First-principles data

compound; space group; case; functional; density of states N(E) averaged over approximately EF ± 0.4 eV [states/eV per atom]
orthorhombic ZnLa3O6; Cmc21; Ga_Zn, 1 out of 4; hybrid DFT (HSE06); 0.447